Computed values

- (2×1) Ge(100) with one fluorine atom chemisorbed on each atom of the surface dimers, etch step (*Ge)GeF3 + H2O(g) → *GeH + GeF3(OH)(g) (H2O breaking the last Ge-Ge back bond; once the site has reacted with 2 F2), simulation cell of 1.28 nm²: r²SCAN+rVV10 (remark: other bonds change too; the saddle covers only a later part of the step) zero-point energy term ΔZPE in the reaction barrier from the adsorbed state -0.16 eV, zero-point energy difference, transition state minus isolated reactants -0.07 eV
- alpha-cristobalite SiO2 (101) surface, single silanol coverage 4.9 /nm², reaction O-WCl4* + H2S → O-WCl3(SH)* + HCl (co-reactant's ligand exchange; following O-H* + WCl5 → O-WCl4* + HCl; the grafted W is bonded to one O and one OH of the surface), A = 1.63 nm² per surface cell: r²SCAN+rVV10 (remark: the saddle may be that of another motion) ZPE shift of the forward reaction barrier, from the adsorbed state -0.06 eV, zero-point vibrational contribution to the energy of the activated complex, relative to the separated reactants 0.02 eV
- Ir(111) surface, no adsorbates or surface termination groups, reaction OMe* → O* + CH3* (ligand's decomposition on a metal; following MeOH → OMe* + H), A = 1.02 nm² per surface cell: r²SCAN+rVV10 zero-point correction to the activation barrier, from the start of the path -0.10 eV, difference in zero-point energy between products and reactants (products minus reactants) -0.05 eV
- Co(0001) surface, no adsorbates or surface termination groups, reaction SiCl4 → SiCl3* + Cl* (dissociative adsorption), A = 0.84 nm² per surface cell: r²SCAN+rVV10 ZPE shift of the forward reaction barrier, from the adsorbed state -0.03 eV, zero-point vibrational contribution to the energy of the activated complex, relative to the separated reactants -0.03 eV, ZPE(adsorbed state before reaction) − ZPE(separated reactants) 0.00 eV
- clean GaN(10-10) but for one Mg atom in the closest like top site not directly bonded to the site, reaction CH3* + H* → CH4(g) (recombinative desorption) at two bonded surface atoms (Ga-CH3 and N-H), A = 1.32 nm² per surface cell: r²SCAN+rVV10 ΔZPE‡ -0.15 eV, zero-point vibrational contribution to the energy of reaction to the separated products -0.07 eV
- Cu(111) surface, no adsorbates or surface termination groups, reaction C5H5* → C5H4* + H* (ligand's decomposition on a metal; following CpH → C5H5* + H), A = 0.88 nm² per surface cell: r²SCAN+rVV10 ΔZPE‡ -0.20 eV, difference in zero-point energy between products and reactants (products minus reactants) -0.15 eV
- amorphous InGaZnO4 with 6.9 × 10¹⁴ OH groups/cm², reaction O-H* + ZrCp(NMe2)3 → O-Zr(C5H5)(NMe2)2* + HNMe2 (first ligand exchange), in-plane supercell area of 1.16 nm²: r²SCAN+rVV10 (remark: one patch of a glass that a learned potential made) vibrational zero-point contribution to the energy barrier from the adsorbed state -0.09 eV, zero-point correction to E_TS − E(separated reactants) -0.08 eV, change in zero-point energy upon adsorption, before any reaction 0.01 eV, zero-point energy correction to the reaction energy (separated reactants to separated products) 0.01 eV
- NiO (100) surface, no adsorbates, etch step *OH + *OH → *O + H2O(g) (H2O forming from OH and a neighbouring OH; once the site has reacted with 2 HBr), surface area of 1.38 nm² per cell: r²SCAN+rVV10 (remark: no Hubbard U; the initial surface may have a lower form) zero-point energy correction to the barrier height -0.01 eV
- hexagonal La2O3(0001) hydroxylated to 10.0 OH/nm², reaction O-H* + Ti(NMe2)4 → O-Ti(NMe2)3* + HNMe2 (first ligand exchange), A = 1.20 nm² per surface cell: r²SCAN+rVV10 ZPE shift of the forward reaction barrier, from the adsorbed state -0.12 eV, zero-point vibrational contribution to the energy of the activated complex, relative to the separated reactants -0.06 eV, ZPE(adsorbed state before reaction) − ZPE(separated reactants) 0.05 eV, zero-point energy correction to the reaction energy from the separated reactants to the separated products 0.05 eV
- hydroxylated bixbyite Y2O3(111), OH_br density = 3.1 nm⁻² (br = bridging), reaction O-Y(MeCp)2* + H2O → O-Y(MeCp)(OH)* + MeCpH (co-reactant's ligand exchange; following O-H* + Y(MeCp)3 → O-Y(MeCp)2* + MeCpH; the grafted Y is bonded to one O and one OH of the surface), A = 1.94 nm² per surface cell: r²SCAN+rVV10 ZPE shift of the forward reaction barrier, from the adsorbed state -0.16 eV, zero-point vibrational contribution to the energy of the activated complex, relative to the separated reactants -0.05 eV, ZPE(adsorbed state before reaction) − ZPE(separated reactants) 0.11 eV, zero-point energy correction to the reaction energy from the separated reactants to the separated products 0.02 eV
- Pt(111) surface, no adsorbates or surface termination groups, reaction OH* → O* + H* (ligand's decomposition on a metal; following H2O → OH* + H), A = 1.07 nm² per surface cell: r²SCAN+rVV10 (remark: its electronic state is in doubt) ΔZPE‡ -0.16 eV, difference in zero-point energy between products and reactants (products minus reactants) -0.11 eV
- fluorinated monoclinic HfO2(-111) surface at a F coverage of 18.3 nm⁻², ligand transfer F* + SnCl2 → Cl* + SnFCl, which hands Cl to a top Hf atom (originally bonded to 5 F and 3 O), surface area of 1.31 nm² per cell: r²SCAN+rVV10 (remark: the saddle covers only part of the step; the starting site has a lower form; the surface is metastable, as it has a lower form) difference in zero-point energy between the transition state and the adsorbed state (TS minus adsorbed) 0.00 eV, zero-point contribution to the energy of the transition state above the separated reactants 0.03 eV
- hydroxylated bixbyite In2O3(111), OH_br density = 3.4 nm⁻² (br = bridging), reaction OH* + NH3 → NH2* + H2O (surface group's replacement), A = 1.78 nm² per surface cell: r²SCAN+rVV10 ZPE shift of the forward reaction barrier, from the adsorbed state -0.04 eV, zero-point vibrational contribution to the energy of the activated complex, relative to the separated reactants 0.08 eV, ZPE(adsorbed state before reaction) − ZPE(separated reactants) 0.12 eV, zero-point energy correction to the reaction energy from the separated reactants to the separated products -0.01 eV
- clean GaAs(111)B-2×2, reaction HCl(g) → Cl* + H* (dissociative adsorption) at two atoms of one trimer (bare As and bare As), 1.66 nm² cell: r²SCAN+rVV10 ZPE shift of the forward reaction barrier, from the adsorbed state -0.03 eV, zero-point vibrational contribution to the energy of the activated complex, relative to the separated reactants 0.00 eV, ZPE(adsorbed state before reaction) − ZPE(separated reactants) 0.03 eV, zero-point energy correction to the reaction energy from the separated reactants to the product 0.03 eV
- NH2/H-terminated AlN(10-10) (one NH2 per surface Al, one H per surface N), reaction N-H* + SiH2(NEt2)2 → N-SiH2(NEt2)* + HNEt2 (first ligand exchange), in-plane supercell area of 0.93 nm²: r²SCAN+rVV10 (remark: crowded by its periodic images) vibrational zero-point contribution to the energy barrier from the adsorbed state -0.05 eV, zero-point correction to E_TS − E(separated reactants) -0.04 eV
- F/H-terminated GaN(10-10) (one F per surface Ga, one H per surface N), etch step *GaF + HCl(g) → *GaF-Cl + H (on 1 N) (HCl splitting its H-Cl bond), simulation cell of 0.99 nm²: r²SCAN+rVV10 zero-point energy term ΔZPE in the reaction barrier from the adsorbed state -0.05 eV, zero-point energy difference, transition state minus isolated reactants -0.01 eV, ΔE_ZPE of adsorption into the pre-reaction state 0.04 eV, ZPE correction to the reaction energy (separated reactants → product) 0.15 eV
- MgF2 surface with (110) orientation, ligand transfer F* + Al(C2H5)3 → C2H5* + AlF(C2H5)2, which hands C2H5 to a top Mg atom (originally bonded to 5 F), surface area of 1.58 nm² per cell: r²SCAN+rVV10 difference in zero-point energy between the transition state and the adsorbed state (TS minus adsorbed) -0.04 eV, zero-point contribution to the energy of the transition state above the separated reactants -0.02 eV, ZPE correction to E_ads before reaction 0.01 eV, zero-point energy correction to the reaction energy, from separated reactants to separated products -0.02 eV
- bare (110)-oriented GaSb substrate, etch step CH2F2(g) → CH2F (on 1 Sb) + F (on 1 Ga) (CH2F2 breaking its C-F bond), simulation cell of 1.58 nm²: r²SCAN+rVV10 zero-point energy term ΔZPE in the reaction barrier from the adsorbed state -0.06 eV, zero-point energy difference, transition state minus isolated reactants -0.04 eV, ΔE_ZPE of adsorption into the pre-reaction state 0.02 eV, ZPE correction to the reaction energy (separated reactants → product) -0.05 eV
- chlorinated (0001) face of α-phase Al2O3 with surface densities of 5.1 nm⁻² for terminal Cl and 5.1 nm⁻² for μ-OH, etch step *AlCl + HCl(g) → *AlCl-Cl + H (on 1 O) (HCl splitting its H-Cl bond), simulation cell of 1.37 nm²: r²SCAN+rVV10 zero-point energy term ΔZPE in the reaction barrier from the adsorbed state -0.05 eV, zero-point energy difference, transition state minus isolated reactants 0.00 eV, ΔE_ZPE of adsorption into the pre-reaction state 0.05 eV, ZPE correction to the reaction energy (separated reactants → product) 0.14 eV
- hydroxylated rutile SnO2(110) at terminal and bridging OH coverages of 4.7 and 4.7 per nm², reaction O-SnCl3* + H2O → O-SnCl2(OH)* + HCl (co-reactant's ligand exchange; following O-H* + SnCl4 → O-SnCl3* + HCl; the grafted Sn is bonded to one O and one OH of the surface), A = 1.29 nm² per surface cell: r²SCAN+rVV10 (remark: sensitive to the slab's thickness) ZPE shift of the forward reaction barrier, from the adsorbed state -0.15 eV, zero-point vibrational contribution to the energy of the activated complex, relative to the separated reactants -0.02 eV, ZPE(adsorbed state before reaction) − ZPE(separated reactants) 0.13 eV, zero-point energy correction to the reaction energy from the separated reactants to the separated products -0.05 eV
- hydroxylated (010) surface of β-Ga2O3 with terminal and bridging OH densities of 5.8 and 5.8 nm⁻², respectively, reaction OH* + AcOH → OAc* + H2O (surface group's replacement), A = 1.37 nm² per surface cell: r²SCAN+rVV10 ZPE shift of the forward reaction barrier, from the adsorbed state -0.04 eV, zero-point vibrational contribution to the energy of the activated complex, relative to the separated reactants -0.03 eV, ZPE(adsorbed state before reaction) − ZPE(separated reactants) 0.01 eV, zero-point energy correction to the reaction energy from the separated reactants to the separated products -0.07 eV